BaSr7Ac8Ga8Ti8O48 in F-43m | PBE0 | calculated band gap 5.6 eV
ilmenite-type ZnTiO3 in R-3 | HSE | calculated band gap 4.9 eV; vs experimental value: band gap 3.1 eV